YScO3 in No. 62, (001) slab, 8.1 Å thick; HSE12; ionisation energy 7.1 eV
PbVO3Cl in No. 62, (001) slab, 3.6 Å thick; HISS+SOC; ionisation energy 8.3 eV
SrPt4As6 in No. 15; hybrid DFT (HSE06); calculated largest gap near EF 0.434 eV; calculated occupied-unoccupied gap 0.434 eV
MoTe2 in P-6m2, sheet, 1 layer; HSE06+BSE; Eb (lowest direct exciton) 0.402 eV; excitation energy of the lowest-lying bright excitonic state 1.077 eV
monoclinic Cu2SiS3, point defect Fe_Si, substitution level 1/6; hybrid DFT (HSE06); calculated occupied-unoccupied gap 0.000 eV; total spin magnetic moment of the cell 4 Bohr magnetons; highest spin magnetic moment among all atomic sites 3.733 Bohr magnetons
In2GaPSb2 in No. 119, (100) slab, 4.4 Å thick; mBEEF (remark: doubtful: it includes the strain energy of another functional's geometry); surface energy per unit area 0.4 J m⁻²
W6PtNi in No. 123, point defect Mn_Ni, substitution level 1/4; DFT (r2SCAN); a 3.954 angstrom; cell length c 7.775 angstrom; mean distance between the dopant and its 12 nearest neighbours 2.783 angstrom; volume change per atom 0.732 %
Ba3Ti2O6 in No. 139, (101) slab, 7.8 Å thick; DFT-PBEsol; calculated VBM–CBM gap 0.0 eV
Mg2Rh in No. 189, (10-10) slab, 6.5 Å thick; DFT-PBEsol; surface energy per unit area 1.4 J m⁻²
VRh4Pt4 in No. 139, (110) slab, 17.3 Å thick; hybrid DFT (HSE06); D(E) averaged from about 0.2 eV below to about 0.2 eV above EF 0.571 states/eV per atom
AgBGeO4 in No. 82, point defect Be_B, substitution level 1/4; DD-r²SCANH; calculated occupied-unoccupied gap 0.000 eV; total spin magnetic moment of the cell 1 Bohr magnetons; highest spin magnetic moment among all atomic sites 0.140 Bohr magnetons
PbTe3 in P4/nmm, Bi substituting for Pb, 1 in 8; LAK (remark: doubtful: it includes the strain energy of another functional's geometry); substitutional energy 0.4 eV
TiMoC in No. 160; DFT-PBEsol; volume 12 A^3/atom
Mg2Hf2Zr in No. 139; hybrid DFT (HSE06); D(E) averaged from about 0.4 eV below to about 0.4 eV above EF 0.582 states/eV per atom
AlB2As3 in P3m1, neutral As-on-Al antisite, 54-atom cell, from the pure elements; OFR2 (remark: doubtful: it includes the strain energy of another functional's geometry); ΔEf 2.0 eV
Mg15BiTe16 in I-43m; DFT (r2SCAN); highest spin magnetic moment among all atomic sites 0.368 Bohr magnetons
Mg2Cd2TeS3 in No. 8; DFT (r2SCAN); calculated VBM–CBM gap 1.7 eV
BaTiS4 in No. 15, (001) slab, 13.9 Å thick; HISS; electron affinity χ 3.5 eV
IrCo6Ni5 in Cmmm; DFT (r2SCAN); D(E) averaged from about 0.4 eV below to about 0.4 eV above EF 0.858 states/eV per atom; spin polarisation in the vicinity of the Fermi level -63.20 %; highest spin magnetic moment among all atomic sites 2.021 Bohr magnetons
MgCdHg2Te4 in No. 160; hybrid DFT (HSE06); E_form -0.5 eV per atom
SrB2PtO6 in R-3, Ge substituting for B, 12.5% Ge; TASK; total spin magnetic moment of the cell 1 Bohr magnetons; highest spin magnetic moment among all atomic sites 0.688 Bohr magnetons
InSn2Te4 in I-42d, (110) surface, 7.4 Å film; WC; D(E) averaged from about 0.2 eV below to about 0.2 eV above EF 0.392 states/eV per atom
LiLa2FeO6 in No. 148, point defect Lu_La, substitution level 1/8; MS0 (remark: not the ground state); calculated largest gap near EF 1.147 eV; calculated occupied-unoccupied gap 1.147 eV
Ga4Al4P5As3 in No. 25; hybrid DFT (HSE06); calculated largest gap near EF 2.105 eV; calculated occupied-unoccupied gap 2.105 eV
Co3Ni2 in No. 166, (10-11) slab, 8.5 Å thick; DFT (r2SCAN); E_vac − EF 4.6 eV
AuCuSi in F-43m; DFT (LDA) (remark: doubtful); D(E) averaged from about 0.4 eV below to about 0.4 eV above EF 0.390 states/eV per atom
MgZr2Au3 in P4/mmm, (110) surface, 8.7 Å film; r²SCAN+D3(BJ) (remark: doubtful: it includes the strain energy of another functional's geometry); surface energy per unit area 1.6 J m⁻²
Au5Ag4Zn4 in No. 2, neutral point defect V_Zn, 26-atom supercell, elemental reference states; DFT-PBEsol; ΔEf 0.9 eV
BaMnP in No. 129, (100) slab, 9.4 Å thick; MS1; total magnetic moment per atom 0.7 μB/atom
In4AgAu7Bi2Sb2 in No. 8; optB88-vdW (remark: doubtful: it includes the strain energy of another functional's geometry); formation energy referenced to the Amm2 phases of In2Au4BiSb and In2Ag4BiSb 1.275 meV/atom
Ba6CaMg in I4/mmm; MACE-MPA-0 (machine-learned potential); lowest zone-center optical phonon frequency (negative if imaginary) 33.16 1/cm
Zr2VTe4 in C2/m, (110) surface, 11.2 Å film; DFT (r2SCAN); mean distance to the closest neighbouring atom 2.789 angstrom; geometric slab thickness excluding atomic radii 10.72 angstrom; closest atom–atom distance 2.743 angstrom